DFT results

| Crystal | Space group | Method | Result |
|---|---|---|---|
| K2PdTe3O12 | R-3m, #166 | r2SCAN | electron density-of-states effective mass 4.8 m₀; conduction-band effective DOS at 300 K 2.6e+20 per cm³; energy separation between the two lowest conduction bands 0.35 eV; hole effective mass 3.8 m₀; density of states effective mass of holes 8.8 m₀; valence band effective density of states N_v at 300 K 6.5e+20 per cm³ |
| Hf3TaN2 | Cmcm, #63 | r2SCAN | ρ × λ (worst axis) 26.3 ×10⁻¹⁶ Ω m² |
| BaPdAgSb2 | P4/nmm, #129 | r2SCAN+rVV10 | first-neighbor distance r(Pd–Sb) 2.71 Å; first-neighbor distance r(Ag–Sb) 2.74 Å; first-neighbor distance r(Ba–Pd) 3.57 Å |
| ScHfCu2 | Fm-3m, #225 | r2SCAN | Sc 3d projected DOS at the Fermi level (states/eV per Sc atom) 0.82; Hf 5d projected DOS at the Fermi level (states/eV per Hf atom) 1.39; Cu 3d projected DOS at the Fermi level (states/eV per Cu atom) 0.14 |
| FeCo3Ga2 | P4/mmm, #123 | r2SCAN | electric field gradient (EFG) V_zz at iron nuclei 1.61 ×10²¹ V/m²; (V_xx − V_yy)/V_zz at the Fe site 0.00; electric field gradient (EFG) V_zz at gallium nuclei -0.64 ×10²¹ V/m²; (V_xx − V_yy)/V_zz at the Ga site 0.00; modulus of the gallium nuclear quadrupole coupling e²Qq/h 2.66 MHz; position of the highest-frequency peak in the gallium NQR spectrum 1.33 MHz |
| Ti3Co4Sn | P4/mmm, #123 | r2SCAN | shear modulus of elasticity 94.1 GPa; Young's modulus (Y) 237 GPa; transverse contraction ratio 0.26; density 7.55 g/cm^3; inverse volume compressibility 165 GPa; universal anisotropy index (5G_V/G_R + K_V/K_R − 6) 0.12 |
| ZrPdAl | Pnma, #62 | r2SCAN | zirconium 4d occupation number per atom 3.0; Zr 4d-band center vs. E_F (occupied states) -1.81 eV; palladium 4d occupation number per atom 9.2; Pd 4d-band center vs. E_F (occupied states) -3.83 eV; aluminum 3p occupation number per atom 2.3; Al 3p-band center vs. E_F (occupied states) -2.57 eV |
| TiNb2O7 | P1 | r2SCAN shifted to the HSE06 gap | refractive index at 589 nm for light polarized at 34° to a 2.25; refractive index at 589 nm in a direction 37° from the b axis 2.26; index of refraction at 589 nm for light polarized 14° from the c-axis 2.30 |
| Ba4Zn3Ge | Pmm2, #25 | r2SCAN | distance between nearest zinc atoms 2.58 Å; first-neighbor distance r(Zn–Ge) 2.73 Å; first-neighbor distance r(Ba–Zn) 3.42 Å; first-neighbor distance r(Ba–Ge) 3.47 Å |
| Mg15Si | P-6m2 | r2SCAN | V/N 22 Å³/atom |
| MgGa | C2/m | r2SCAN | reflectance at 450 nm 80 %; reflectance at 550 nm 80 %; reflectance at 633 nm 82 %; reflectance at 650 nm 83 % |
| B2 iron rhodium | Pm-3m, #221 | r2SCAN | mean net atomic charge of Fe from Bader analysis 0.67 e; mean net atomic charge of Rh from Bader analysis -0.67 e |
| Cs3CuF7 | P4/mbm, #127 | r2SCAN | magnetic moment 0.0 μB per atom |
| HfMn2 | P63/mmc, #194 | r2SCAN | electric field gradient (EFG) V_zz at hafnium nuclei -4.55 ×10²¹ V/m²; (V_xx − V_yy)/V_zz at the Hf site 0.15; modulus of the hafnium nuclear quadrupole coupling e²Qq/h 370 MHz; position of the highest-frequency peak in the hafnium NQR spectrum 79.2 MHz |
| C6H14N8NiO2 | P21/c | HSE06 | computed electronic band gap 2.9 eV |
| C6H12N2O5 | C2/c | r2SCAN+rVV10 | E_hull 166 meV atom⁻¹; E_coh 4.47 eV atom⁻¹; density 1.57 g/cm^3 |
| ZrCrAs | P-62m | r2SCAN | ρ × λ (worst axis) 50.7 ×10⁻¹⁶ Ω m²; transport spin polarization -20 % |
| FrVMo2O8 | P-3m1 | r2SCAN+U | formation energy from the elements -2.2 eV atom⁻¹ |
| GeV(BO3)2 | R-3, #148 | r2SCAN+U | germanium 4s occupation number per atom 0.6; barycentre of the filled part of the Ge 4s band referenced to the valence band edge E_v -11.46 eV; germanium 4p occupation number per atom 1.0; barycentre of the filled part of the Ge 4p band referenced to the valence band edge E_v -8.48 eV; vanadium 3d occupation number per atom 3.4; barycentre of the filled part of the V 3d band referenced to the valence band edge E_v -0.78 eV |
| La4As3 | I-43d, #220 | r2SCAN+rVV10 | plasma frequency ω_p 2.26 eV; Fermi velocity v_F (rms) 2.24 ×10⁵ m/s; product of electrical resistivity ρ and carrier mean free path λ 22.6 ×10⁻¹⁶ Ω m² |
| Hf5Ru4Al | P4/mmm, #123 | r2SCAN | interband ε_2 at 0.5 eV 67; interband ε_2 at 0.75 eV 41; interband ε_2 at 1 eV 31; interband ε_2 at 1.25 eV 25; interband ε_2 at 1.5 eV 23; interband ε_2 at 2 eV 23 |
| La2MnFeO6 | C2/m | r2SCAN+U | electric field gradient (EFG) V_zz at lanthanum nuclei -11.0 ×10²¹ V/m²; (V_xx − V_yy)/V_zz at the La site 0.77; modulus of the lanthanum nuclear quadrupole coupling e²Qq/h 54.9 MHz; position of the highest-frequency peak in the lanthanum NQR spectrum 11.0 MHz; electric field gradient (EFG) V_zz at manganese nuclei -3.26 ×10²¹ V/m²; (V_xx − V_yy)/V_zz at the Mn site 0.37 |
| MgPd12Pt3 | P4/mmm, #123 | r2SCAN | mean Bader atomic volume of magnesium 5.3 Å3; mean Bader atomic volume of palladium 15.4 Å3; mean Bader atomic volume of platinum 16.9 Å3 |
| Ca2Ir3Al9 | C2/c, #15 | r2SCAN | DOS at the Fermi level 0.34 per eV per atom |
| Hf2CrAl3 | R-3m | r2SCAN | magnetic moment 0.0 μB per atom |
| GdYF6 | P-6, #174 | r2SCAN + spin-orbit coupling | spin-only saturation magnetization μ₀M_s 0.74 T |
| NbV2Rh3 | P4/mmm | r2SCAN | first-neighbor distance r(V–Rh) 2.59 Å; distance between nearest niobium atoms 2.80 Å |
| C36H30As2N2O4Pd | P-1, #2 | r2SCAN+rVV10 shifted to the HSE06 gap | threshold energy for direct absorption of 1 per micrometer 3.95 eV; computed onset energy in excess of the band gap E_g 0.11 eV; threshold energy for direct absorption of 10 per micrometer 3.95 eV; direct optical absorption coefficient α at λ = 589 nm 0.00 per μm; maximum theoretical PV efficiency for a 0.5-micrometer-thick absorber (direct absorption only) 0.0 % |
| Pa2C2S | C2/c, #15 | r2SCAN | C46 -31.2 GPa |
| C19H15N2P | P-1, #2 | r2SCAN+rVV10 | mean net atomic charge of C from Bader analysis -0.01 e; mean net atomic charge of H from Bader analysis 0.08 e; mean net atomic charge of P from Bader analysis 1.88 e; mean net atomic charge of N from Bader analysis -1.44 e |
| C11H16Cu3N6OS3 | P-1, #2 | r2SCAN+rVV10 shifted to the HSE06 gap | computed onset energy in excess of the band gap E_g 0.02 eV; threshold energy for direct absorption of 10 per micrometer 2.90 eV; direct optical absorption coefficient α at λ = 589 nm 0.00 per μm; maximum theoretical PV efficiency for a 0.5-micrometer-thick absorber (direct absorption only) 10.7 % |
| Y4BiSe2 | Cmcm, #63 | r2SCAN+rVV10 | DOS at the Fermi level 0.45 per eV per atom |